Calculated properties

binary-encounter-Bethe (BEB) theory on G0W0 levels//ωB97X-D3(BJ) run on gaseous Y(iPr-fmd), name: (N,N'-diisopropylformamidinato)yttrium (remark: not checked against measurements) finished: total electron-impact ionization cross section Q_ion(8 eV) = 3.36 Å², total electron-impact ionization cross section Q_ion(10 eV) = 5.19 Å², total electron-impact ionization cross section Q_ion(12 eV) = 6.75 Å², total electron-impact ionization cross section Q_ion(15 eV) = 9.93 Å², total electron-impact ionization cross section Q_ion(20 eV) = 16.0 Å², total electron-impact ionization cross section Q_ion(30 eV) = 24.2 Å²
binary-encounter-Bethe (BEB) theory on Hartree-Fock orbitals with an ωB97M-V threshold run on gaseous W(CO)4(PMe3), name: tetracarbonyl(trimethylphosphine)tungsten (remark: not checked against measurements) finished: total electron-impact ionization cross section Q_ion(8 eV) = 0.402 Å², total electron-impact ionization cross section Q_ion(10 eV) = 1.82 Å², total electron-impact ionization cross section Q_ion(12 eV) = 3.15 Å², total electron-impact ionization cross section Q_ion(15 eV) = 5.15 Å², total electron-impact ionization cross section Q_ion(20 eV) = 10.0 Å², total electron-impact ionization cross section Q_ion(30 eV) = 18.6 Å²
binary-encounter-Bethe (BEB) theory on Hartree-Fock orbitals with an ωB97M-V threshold run on gaseous RuH(iPr-amd)(CO)2, name: dicarbonyl(N,N'-diisopropylacetamidinato)hydridoruthenium (remark: not checked against measurements) finished: total electron-impact ionization cross section Q_ion(8 eV) = 0.145 Å², total electron-impact ionization cross section Q_ion(10 eV) = 0.566 Å², total electron-impact ionization cross section Q_ion(12 eV) = 1.25 Å², total electron-impact ionization cross section Q_ion(15 eV) = 3.76 Å², total electron-impact ionization cross section Q_ion(20 eV) = 10.4 Å², total electron-impact ionization cross section Q_ion(30 eV) = 21.5 Å²
binary-encounter-Bethe (BEB) theory on Hartree-Fock orbitals with an ωB97M-V threshold run on gaseous Y(NMe2)2(OH), name: bis(dimethylamido)(hydroxo)yttrium (remark: not checked against measurements) finished: total electron-impact ionization cross section Q_ion(8 eV) = 0.103 Å², total electron-impact ionization cross section Q_ion(10 eV) = 0.773 Å², total electron-impact ionization cross section Q_ion(12 eV) = 1.63 Å², total electron-impact ionization cross section Q_ion(15 eV) = 3.62 Å², total electron-impact ionization cross section Q_ion(20 eV) = 8.17 Å², total electron-impact ionization cross section Q_ion(30 eV) = 14.8 Å²
binary-encounter-Bethe (BEB) theory on G0W0 levels//ωB97X-D3(BJ) run on gaseous W(CO)5(CNMe), name: pentacarbonyl(methyl isocyanide)tungsten (remark: not checked against measurements) finished: total electron-impact ionization cross section Q_ion(8 eV) = 0.295 Å², total electron-impact ionization cross section Q_ion(10 eV) = 1.61 Å², total electron-impact ionization cross section Q_ion(12 eV) = 2.79 Å², total electron-impact ionization cross section Q_ion(15 eV) = 4.68 Å², total electron-impact ionization cross section Q_ion(20 eV) = 10.2 Å², total electron-impact ionization cross section Q_ion(30 eV) = 18.8 Å²
binary-encounter-Bethe (BEB) theory on G0W0 levels//ωB97X-D3(BJ) run on gaseous Hf(MeCp)(NMe2)3, name: tris(dimethylamido)(methylcyclopentadienyl)hafnium (remark: not checked against measurements) finished: total electron-impact ionization cross section Q_ion(8 eV) = 0.159 Å², total electron-impact ionization cross section Q_ion(10 eV) = 1.83 Å², total electron-impact ionization cross section Q_ion(12 eV) = 4.03 Å², total electron-impact ionization cross section Q_ion(15 eV) = 8.84 Å², total electron-impact ionization cross section Q_ion(20 eV) = 19.2 Å², total electron-impact ionization cross section Q_ion(30 eV) = 33.8 Å²
binary-encounter-Bethe (BEB) theory on G0W0 levels//ωB97X-D3(BJ) run on gaseous MoMe(CO), name: carbonyl(methyl)molybdenum (remark: not checked against measurements) finished: total electron-impact ionization cross section Q_ion(8 eV) = 0.0180 Å², total electron-impact ionization cross section Q_ion(10 eV) = 0.796 Å², total electron-impact ionization cross section Q_ion(12 eV) = 1.92 Å², total electron-impact ionization cross section Q_ion(15 eV) = 3.67 Å², total electron-impact ionization cross section Q_ion(20 eV) = 6.42 Å², total electron-impact ionization cross section Q_ion(30 eV) = 10.1 Å²
binary-encounter-Bethe (BEB) theory on G0W0 levels//ωB97X-D3(BJ) run on gaseous Mo(CO)3(PH3), name: tricarbonyl(phosphine)molybdenum (remark: not checked against measurements) finished: total electron-impact ionization cross section Q_ion(8 eV) = 0.182 Å², total electron-impact ionization cross section Q_ion(10 eV) = 1.35 Å², total electron-impact ionization cross section Q_ion(12 eV) = 2.47 Å², total electron-impact ionization cross section Q_ion(15 eV) = 4.34 Å², total electron-impact ionization cross section Q_ion(20 eV) = 8.82 Å², total electron-impact ionization cross section Q_ion(30 eV) = 15.0 Å²
binary-encounter-Bethe (BEB) theory on G0W0 levels//ωB97X-D3(BJ) run on gaseous Ir(C5Me5), name: (pentamethylcyclopentadienyl)iridium (remark: not checked against measurements; a ground state's spin is unsure) finished: total electron-impact ionization cross section Q_ion(8 eV) = 1.19 Å², total electron-impact ionization cross section Q_ion(10 eV) = 3.23 Å², total electron-impact ionization cross section Q_ion(12 eV) = 5.39 Å², total electron-impact ionization cross section Q_ion(15 eV) = 9.41 Å², total electron-impact ionization cross section Q_ion(20 eV) = 17.3 Å², total electron-impact ionization cross section Q_ion(30 eV) = 27.8 Å²
binary-encounter-Bethe (BEB) theory on G0W0 levels//ωB97X-D3(BJ) run on gaseous Mg(NH2), name: amidomagnesium (remark: not checked against measurements) finished: total electron-impact ionization cross section Q_ion(8 eV) = 0.193 Å², total electron-impact ionization cross section Q_ion(10 eV) = 0.991 Å², total electron-impact ionization cross section Q_ion(12 eV) = 1.77 Å², total electron-impact ionization cross section Q_ion(15 eV) = 2.88 Å², total electron-impact ionization cross section Q_ion(20 eV) = 4.36 Å², total electron-impact ionization cross section Q_ion(30 eV) = 5.90 Å²
binary-encounter-Bethe (BEB) theory on Hartree-Fock orbitals with an ωB97M-V threshold run on gaseous IrMe2, name: dimethyliridium (remark: not checked against measurements) finished: total electron-impact ionization cross section Q_ion(8 eV) = 0.00557 Å², total electron-impact ionization cross section Q_ion(10 eV) = 0.410 Å², total electron-impact ionization cross section Q_ion(12 eV) = 1.18 Å², total electron-impact ionization cross section Q_ion(15 eV) = 2.75 Å²
binary-encounter-Bethe (BEB) theory on Hartree-Fock orbitals with an ωB97M-V threshold run on gaseous VCp(OH), name: (cyclopentadienyl)(hydroxo)vanadium (remark: not checked against measurements) finished: total electron-impact ionization cross section Q_ion(8 eV) = 0.0574 Å², total electron-impact ionization cross section Q_ion(10 eV) = 0.439 Å², total electron-impact ionization cross section Q_ion(12 eV) = 1.26 Å², total electron-impact ionization cross section Q_ion(15 eV) = 2.78 Å², total electron-impact ionization cross section Q_ion(20 eV) = 5.97 Å², total electron-impact ionization cross section Q_ion(30 eV) = 10.8 Å²
binary-encounter-Bethe (BEB) theory on G0W0 levels//ωB97X-D3(BJ) run on gaseous Co(NH2)(chd), name: amido(1,3-cyclohexadiene)cobalt (remark: not checked against measurements; a ground state's spin is unsure) finished: total electron-impact ionization cross section Q_ion(8 eV) = 0.159 Å², total electron-impact ionization cross section Q_ion(10 eV) = 0.927 Å², total electron-impact ionization cross section Q_ion(12 eV) = 1.92 Å², total electron-impact ionization cross section Q_ion(15 eV) = 4.14 Å², total electron-impact ionization cross section Q_ion(20 eV) = 8.53 Å², total electron-impact ionization cross section Q_ion(30 eV) = 15.1 Å²
binary-encounter-Bethe (BEB) theory on Hartree-Fock orbitals with an ωB97M-V threshold run on gaseous Mn(EtCp)(OH), name: (ethylcyclopentadienyl)(hydroxo)manganese (remark: not checked against measurements; its ionization threshold is unsure) finished: total electron-impact ionization cross section Q_ion(8 eV) = 0.0244 Å², total electron-impact ionization cross section Q_ion(10 eV) = 0.595 Å², total electron-impact ionization cross section Q_ion(12 eV) = 1.37 Å², total electron-impact ionization cross section Q_ion(15 eV) = 3.01 Å², total electron-impact ionization cross section Q_ion(20 eV) = 7.02 Å², total electron-impact ionization cross section Q_ion(30 eV) = 13.3 Å²
binary-encounter-Bethe (BEB) theory on G0W0 levels//ωB97X-D3(BJ) run on gaseous Cu(thd), name: (2,2,6,6-tetramethyl-3,5-heptanedionato)copper (remark: not checked against measurements) finished: total electron-impact ionization cross section Q_ion(8 eV) = 0.00295 Å², total electron-impact ionization cross section Q_ion(10 eV) = 0.456 Å², total electron-impact ionization cross section Q_ion(12 eV) = 1.39 Å², total electron-impact ionization cross section Q_ion(15 eV) = 4.77 Å², total electron-impact ionization cross section Q_ion(20 eV) = 12.6 Å², total electron-impact ionization cross section Q_ion(30 eV) = 24.2 Å²
binary-encounter-Bethe (BEB) theory on G0W0 levels//ωB97X-D3(BJ) run on gaseous HfMe2, name: dimethylhafnium (remark: not checked against measurements; the spin-orbit correction may lower a closed shell slightly too much) finished: total electron-impact ionization cross section Q_ion(8 eV) = 0.783 Å², total electron-impact ionization cross section Q_ion(10 eV) = 1.78 Å², total electron-impact ionization cross section Q_ion(12 eV) = 2.98 Å², total electron-impact ionization cross section Q_ion(15 eV) = 4.81 Å², total electron-impact ionization cross section Q_ion(20 eV) = 7.78 Å², total electron-impact ionization cross section Q_ion(30 eV) = 11.2 Å²
binary-encounter-Bethe (BEB) theory on G0W0 levels//ωB97X-D3(BJ) run on gaseous Ta(NtBu)(NEtMe)3, name: (tert-butylimido)tris(ethylmethylamido)tantalum (TBTEMT) (remark: not checked against measurements) finished: total electron-impact ionization cross section Q_ion(8 eV) = 0.0803 Å², total electron-impact ionization cross section Q_ion(10 eV) = 1.59 Å², total electron-impact ionization cross section Q_ion(12 eV) = 3.59 Å², total electron-impact ionization cross section Q_ion(15 eV) = 9.39 Å², total electron-impact ionization cross section Q_ion(20 eV) = 21.9 Å², total electron-impact ionization cross section Q_ion(30 eV) = 39.4 Å²
binary-encounter-Bethe (BEB) theory on G0W0 levels//ωB97X-D3(BJ) run on gaseous Mo(CO)(N2), name: carbonyl(dinitrogen)molybdenum (remark: not checked against measurements; a ground state's spin is unsure) finished: total electron-impact ionization cross section Q_ion(8 eV) = 0.520 Å², total electron-impact ionization cross section Q_ion(10 eV) = 1.86 Å², total electron-impact ionization cross section Q_ion(12 eV) = 3.05 Å², total electron-impact ionization cross section Q_ion(15 eV) = 4.50 Å², total electron-impact ionization cross section Q_ion(20 eV) = 7.02 Å², total electron-impact ionization cross section Q_ion(30 eV) = 10.5 Å²
binary-encounter-Bethe (BEB) theory on G0W0 levels//ωB97X-D3(BJ) run on gaseous TiCp(NH2), name: amido(cyclopentadienyl)titanium (remark: not checked against measurements) finished: total electron-impact ionization cross section Q_ion(8 eV) = 0.309 Å², total electron-impact ionization cross section Q_ion(10 eV) = 1.17 Å², total electron-impact ionization cross section Q_ion(12 eV) = 2.47 Å², total electron-impact ionization cross section Q_ion(15 eV) = 4.78 Å², total electron-impact ionization cross section Q_ion(20 eV) = 8.87 Å², total electron-impact ionization cross section Q_ion(30 eV) = 14.5 Å²
binary-encounter-Bethe (BEB) theory on G0W0 levels//ωB97X-D3(BJ) run on gaseous InMe(NEtMe), name: (ethylmethylamido)(methyl)indium (remark: not checked against measurements) finished: total electron-impact ionization cross section Q_ion(8 eV) = 0.163 Å², total electron-impact ionization cross section Q_ion(10 eV) = 0.938 Å², total electron-impact ionization cross section Q_ion(12 eV) = 1.84 Å², total electron-impact ionization cross section Q_ion(15 eV) = 3.94 Å², total electron-impact ionization cross section Q_ion(20 eV) = 8.27 Å², total electron-impact ionization cross section Q_ion(30 eV) = 14.3 Å²
binary-encounter-Bethe (BEB) theory on G0W0 levels//ωB97X-D3(BJ) run on gaseous MgCl(NEtMe), name: chloro(ethylmethylamido)magnesium (remark: not checked against measurements) finished: total electron-impact ionization cross section Q_ion(8 eV) = 0.00335 Å², total electron-impact ionization cross section Q_ion(10 eV) = 0.408 Å², total electron-impact ionization cross section Q_ion(12 eV) = 1.06 Å², total electron-impact ionization cross section Q_ion(15 eV) = 3.17 Å², total electron-impact ionization cross section Q_ion(20 eV) = 7.26 Å², total electron-impact ionization cross section Q_ion(30 eV) = 12.9 Å²
binary-encounter-Bethe (BEB) theory on G0W0 levels//ωB97X-D3(BJ) run on gaseous Co(MeCp)(C4H6), name: (butadiene)(methylcyclopentadienyl)cobalt (remark: not checked against measurements) finished: total electron-impact ionization cross section Q_ion(8 eV) = 0.151 Å², total electron-impact ionization cross section Q_ion(10 eV) = 1.11 Å², total electron-impact ionization cross section Q_ion(12 eV) = 2.37 Å², total electron-impact ionization cross section Q_ion(15 eV) = 5.24 Å², total electron-impact ionization cross section Q_ion(20 eV) = 11.2 Å², total electron-impact ionization cross section Q_ion(30 eV) = 20.2 Å²
binary-encounter-Bethe (BEB) theory on G0W0 levels//ωB97X-D3(BJ) run on gaseous V(OiPr)3, name: triisopropoxovanadium (remark: not checked against measurements) finished: total electron-impact ionization cross section Q_ion(8 eV) = 0.0193 Å², total electron-impact ionization cross section Q_ion(10 eV) = 0.253 Å², total electron-impact ionization cross section Q_ion(12 eV) = 1.29 Å², total electron-impact ionization cross section Q_ion(15 eV) = 4.49 Å², total electron-impact ionization cross section Q_ion(20 eV) = 12.3 Å², total electron-impact ionization cross section Q_ion(30 eV) = 23.8 Å²
binary-encounter-Bethe (BEB) theory on G0W0 levels//ωB97X-D3(BJ) run on gaseous MgS, name: magnesium monosulfide (remark: not checked against measurements) finished: total electron-impact ionization cross section Q_ion(8 eV) = 0.149 Å², total electron-impact ionization cross section Q_ion(10 eV) = 1.80 Å², total electron-impact ionization cross section Q_ion(12 eV) = 3.58 Å², total electron-impact ionization cross section Q_ion(15 eV) = 5.63 Å², total electron-impact ionization cross section Q_ion(20 eV) = 7.80 Å², total electron-impact ionization cross section Q_ion(30 eV) = 9.81 Å²
binary-encounter-Bethe (BEB) theory on G0W0 levels//ωB97X-D3(BJ) run on gaseous Fe(dmbd), name: (2,3-dimethylbutadiene)iron (remark: not checked against measurements) finished: total electron-impact ionization cross section Q_ion(8 eV) = 0.377 Å², total electron-impact ionization cross section Q_ion(10 eV) = 1.19 Å², total electron-impact ionization cross section Q_ion(12 eV) = 2.17 Å², total electron-impact ionization cross section Q_ion(15 eV) = 4.36 Å², total electron-impact ionization cross section Q_ion(20 eV) = 8.73 Å², total electron-impact ionization cross section Q_ion(30 eV) = 14.9 Å²
binary-encounter-Bethe (BEB) theory on Hartree-Fock orbitals with an ωB97M-V threshold run on gaseous W(NO), name: nitrosyltungsten (remark: not checked against measurements; a ground state's spin is unsure; spin-contaminated) finished: total electron-impact ionization cross section Q_ion(8 eV) = 0.00464 Å², total electron-impact ionization cross section Q_ion(10 eV) = 0.524 Å², total electron-impact ionization cross section Q_ion(12 eV) = 1.53 Å², total electron-impact ionization cross section Q_ion(15 eV) = 2.86 Å²
binary-encounter-Bethe (BEB) theory on G0W0 levels//ωB97X-D3(BJ) run on gaseous Pt(acac)2, name: bis(acetylacetonato)platinum (remark: not checked against measurements) finished: total electron-impact ionization cross section Q_ion(8 eV) = 0.0492 Å², total electron-impact ionization cross section Q_ion(10 eV) = 1.20 Å², total electron-impact ionization cross section Q_ion(12 eV) = 3.11 Å², total electron-impact ionization cross section Q_ion(15 eV) = 6.85 Å², total electron-impact ionization cross section Q_ion(20 eV) = 15.2 Å², total electron-impact ionization cross section Q_ion(30 eV) = 27.3 Å²
binary-encounter-Bethe (BEB) theory on G0W0 levels//ωB97X-D3(BJ) run on gaseous WO(OH)2, name: dihydroxooxotungsten (remark: not checked against measurements) finished: total electron-impact ionization cross section Q_ion(8 eV) = 0.0695 Å², total electron-impact ionization cross section Q_ion(10 eV) = 0.561 Å², total electron-impact ionization cross section Q_ion(12 eV) = 1.01 Å², total electron-impact ionization cross section Q_ion(15 eV) = 2.10 Å², total electron-impact ionization cross section Q_ion(20 eV) = 4.30 Å², total electron-impact ionization cross section Q_ion(30 eV) = 7.37 Å²
binary-encounter-Bethe (BEB) theory on Hartree-Fock orbitals with an ωB97M-V threshold run on gaseous Ru(allyl)(cod), name: (allyl)(1,5-cyclooctadiene)ruthenium (remark: not checked against measurements) finished: total electron-impact ionization cross section Q_ion(8 eV) = 0.133 Å²
binary-encounter-Bethe (BEB) theory on G0W0 levels//ωB97X-D3(BJ) run on gaseous CrS, name: chromium monosulfide (remark: not checked against measurements; spin-contaminated) finished: total electron-impact ionization cross section Q_ion(8 eV) = 0.0397 Å², total electron-impact ionization cross section Q_ion(10 eV) = 0.667 Å², total electron-impact ionization cross section Q_ion(12 eV) = 1.91 Å², total electron-impact ionization cross section Q_ion(15 eV) = 3.52 Å², total electron-impact ionization cross section Q_ion(20 eV) = 5.45 Å², total electron-impact ionization cross section Q_ion(30 eV) = 7.75 Å²